Computed values

Task: estimate the HISS result for the (10-10) surface of CoPt2 in P-62m (12.6 Å film) (remark: doubtful).
Answer: work function φ 5.05 eV

Task: estimate the GGA-PBEsol result for a (100) slab of ordered Hf₀.₅Ti₀.₅C (thickness ≈ 10 Å, indexed as {110} in the underlying cubic cell, Cr substituted for the outermost Ti).
Answer: work function φ 4.03 eV

Task: estimate the HSE result for a (100) slab of MgHfBi (t_film ≈ 11 Å, surface ∥ parent {110}_tet, Al replacing the outermost Mg).
Answer: work function φ 4.18 eV

Task: estimate the GGA-PBEsol result for a (11-20)-oriented Sr₂PdCuAs₂ surface in P-6m2, hexagonal (slab thickness = 6.3 Å).
Answer: work function φ 3.73 eV

Task: estimate the HISS result for a (110)-oriented ordered Mg₀.₂Zn₀.₈Rh surface in P4/mmm, tetragonal (slab thickness = 8.5 Å).
Answer: work function φ 4.71 eV

Task: estimate the N12 result for a (010)-oriented Ta₅Mo surface in Cmmm, orthorhombic (slab thickness = 13.8 Å).
Answer: work function φ 4.52 eV

Q: What does OFR2 give for a (010)-oriented Sr₅CaZn₆ surface in Cmmm, orthorhombic (slab thickness = 8.0 Å)?
A: The work function φ is 2.75 eV.

Task: estimate the GGA-PBEsol result for a (11-20)-oriented NiAgAl₃ surface in R3m, rhombohedral (slab thickness = 7.1 Å).
Answer: work function φ 4.19 eV

Q: What does HSE12 give for a (110) film of YbIr (about 12 Å thick)?
A: The work function φ is 3.40 eV.

Q: What does optB88-vdW give for a (010)-oriented IrIn₂BiO₈ surface in Cmmm, orthorhombic (slab thickness = 10.4 Å) (remark: not the ground state)?
A: The work function φ is 6.33 eV.

Task: estimate the GGA-PBEsol result for a (110)-oriented Sc₅Ru₄Au surface in P4/mmm, tetragonal (slab thickness = 4.5 Å).
Answer: work function φ 3.44 eV

Task: estimate the r²SCAN+SOC result for a (11-20)-oriented HfSnS₂ surface in R-3m, rhombohedral (slab thickness = 13.9 Å).
Answer: work function φ 4.27 eV

Q: What does GGA-PBEsol give for a (11-20)-oriented Ru₂IrCo surface in P-6m2, hexagonal (slab thickness = 4.0 Å)?
A: The work function φ is 4.69 eV.

Q: What does optB88-vdW give for the (110) surface of PtCuAl in F-43m (6.1 Å film)?
A: The work function φ is 4.79 eV.

Q: What does GGA-PBEsol give for a (110)-oriented CaScHf₂N₄ surface in Imma, orthorhombic (slab thickness = 4.6 Å)?
A: The work function φ is 2.34 eV.

Task: estimate the LDA result for the (001) surface of Zr3Cu4Al2 in C2/m (14.1 Å film).
Answer: work function φ 3.78 eV

Q: What does r²SCAN+SOC give for a (010)-oriented VMo₃ surface in Immm, orthorhombic (slab thickness = 6.5 Å)?
A: The work function φ is 4.76 eV.

Task: estimate the r²SCAN result for a (100)-oriented LaCuAuGe₂ surface in I-4m2, tetragonal (slab thickness = 10.7 Å).
Answer: work function φ 3.98 eV

Task: estimate the r²SCAN+D4 result for the (10-10) surface of Ca2Mg3Ag in P63/mmc (15.8 Å film).
Answer: work function φ 3.15 eV

Task: estimate the r²SCAN result for a (010)-oriented TiAl₂ surface in Pmmn, orthorhombic (slab thickness = 7.5 Å).
Answer: work function φ 4.02 eV

Task: estimate the AM05 result for the (10-10) surface of Ta2Ni3Zn in P63/mmc (4.2 Å film).
Answer: work function φ 3.83 eV

Task: estimate the r²SCAN+SOC result for the (11-20) surface of ScAu2AgGa2 in P-3m1 (4.4 Å film).
Answer: work function φ 4.45 eV

Q: What does HISS give for a (10-10)-oriented Y₂Ir₃Ga surface in P6₃/mmc, hexagonal (slab thickness = 9.5 Å)?
A: The work function φ is 3.31 eV.

Q: What does LDA give for a (101) slab of Rh₅Zn (thickness ≈ 10 Å, indexed as {331} in the underlying cubic cell, Pt substituted for the outermost Rh)?
A: The work function φ is 5.17 eV.

Q: What does HSE give for the (010) surface of NbFeGe in Pnma (9.5 Å film)?
A: The work function φ is 4.32 eV.

Q: What does GGA-PBEsol give for a (100)-oriented TiNbCN surface in C2/m, monoclinic (slab thickness = 8.7 Å)?
A: The work function φ is 3.33 eV.

Task: estimate the GGA-PBEsol result for a (001)-oriented ordered W₀.₂Mo₀.₈Ge₂ surface in Fmmm, orthorhombic (slab thickness = 11.7 Å).
Answer: work function φ 4.35 eV

Task: estimate the GGA-PBEsol result for the (11-20) surface of MgHfSn2 in R-3m (8.3 Å film).
Answer: work function φ 3.87 eV

Q: What does LDA give for substitutional As on the Ge site in a sheet of GeSbTe₃ (25% As doping) (remark: doubtful)?
A: The work function φ is 4.96 eV.

Q: What does GGA-PBEsol give for a (010)-oriented Ti₂Ta₄Nb surface in P-1, triclinic (slab thickness = 12.2 Å)?
A: The work function φ is 4.12 eV.

Q: What does HSEsol give for a (100)-oriented Hf₂B₃ surface in Cmcm, orthorhombic (slab thickness = 6.9 Å)?
A: The work function φ is 4.65 eV.

Task: estimate the LDA result for a (001)-oriented MnSi₂ surface in I4/mmm, tetragonal (slab thickness = 14.6 Å).
Answer: work function φ 4.73 eV